harmonic transition-state theory on RPBE//rev-vdW-DF2 run on the reaction Co(CO)2* → Co(CO)* + CO* on Al/Co-terminated CoAl(110) (remark: a ligand is bound by another atom than usual; may include the slab's own magnetism) finished: log10 of the forward rate constant in s⁻¹ (200 °C) = 7.0, log10 of the forward rate constant in s⁻¹ (300 °C) = 8.1, log10 of the forward rate constant in s⁻¹ (400 °C) = 8.8
r2SCAN+rVV10//rev-vdW-DF2 run on the reaction MoI4* + Si* → MoI3* + SiI* on Si-terminated tetragonal MoSi2(112) precovered with 16.9 Si per nm², 1.24 nm² cell (remark: the same calculation in rev-vdW-DF2 missed its lab check on clean surfaces' barriers; the surface itself rearranges; the layer rearranges into a lower form than its reference; the layer has a lower arrangement that the search missed; the barrier may be too high, as the path starts above the reactants' lowest state) finished: activation barrier from the separately adsorbed reactants = 1.55 eV
r2SCAN+rVV10 run on tetragonal (P42/nmc) HfO2 with Sc on 6.25% of the cation sites and compensating vacancies on 1.56% of the O sites, clamped to the polar phase's (001) plane at -2% biaxial strain, in its own lowest orientation, one quasi-random Hf30Sc2O63 cell finished: mean Bader charge of Hf = 2.73 e
r2SCAN on r2SCAN+rVV10 geometries run on α-cristobalite SiO2(101) slab with Si-H coverage of 4.9/nm², O atom (in C5H9O2; bonded to H and C; donating an H bond to O) of reacted acetylacetone (enol) (turned into C5H9O2 (with H from the slab, on Si)), coverage 0.61 per nm² (remark: other products may be lower) finished: Bader charge of O (ground state) = -1.22 e, Bader charge of O (with the core hole, counting its charge) = -0.75 e, adsorbate's gain of Bader electrons with the core hole (which overstates the charge transfer) = 0.07
PBEsol on HSE06 geometries run on ordered Hf0.5Zr0.5O2 (Pc), Mg_{Hf}-H_{i} complex, polar orthorhombic phase, Hf and Zr in alternate (001) planes, charge 0, spin 1/2, about C1 symmetry, nucleus: O with 1 Hf at 2.00 Å, 1 Zr at 2.10 Å and 1 Mg at 2.13 Å, 2.65 Å from the atom with the most spin (remark: this charge is never the stable one) finished: isotropic ¹⁷O hyperfine coupling a = -7.92 MHz, axial ¹⁷O hyperfine coupling b (A∥ = a + 2b) = -16.7 MHz, quadrupole coupling eQVzz/h of ¹⁷O = -0.05 MHz, net spin on the atom (in its Voronoi cell) = 0.107 electrons
r²SCAN run on amorphous oxide with a metal composition of In:Ga:Zn = 1:4:1, In atom (bonded to 5 O; 3.21 Å from the defect) at an O vacancy holding two H (charge +2; as one H on metal and a hydroxyl; the missing O was bonded to 3 Ga; nearest metals Ga at 1.5 Å, Zn at 2.9 Å, Ga at 3.0 Å, Ga at 3.0 Å and Ga at 3.0 Å) (remark: such values missed their lab check, which had only other elements; a learned potential made the glass; includes a lasting rearrangement of the glass; the sign means little, as η is near 1) finished: quadrupole coupling C_Q of ¹¹⁵In = 246 MHz, field-gradient asymmetry η = 0.99
rev-vdW-DF2 run on SiH4 on the Si-terminated RhSi(011) surface (MnP type, axes b < a < c) with a precoverage of 12.6 Si per nm², 1.58 nm² cell (remark: the search may have missed a lower arrangement of the layer) finished: net Bader charge on the adsorbate = -0.03 e, work function change on adsorption = -0.01 eV, highest harmonic wavenumber of the adsorbate = 2168 cm-1
RPBE-D3//r2SCAN+rVV10 run on Si2Cl6 adsorbed on fluorinated anatase TiO2(101), with 5.2 terminal F and 5.2 bridging F per nm², coverage 0.86 per nm², intact (remark: not checked against measurements) finished: adsorption energy (negative if bound) = -0.45 eV